According to rev-vdW-DF2, a neutral nitrogen-site vacancy (V_N) in AgNCO (Cmcm, orthorhombic) (32-atom supercell, referenced to the pure elements) (remark: doubtful: it includes the strain energy of another functional's geometry) has a formation energy of -0.84 eV.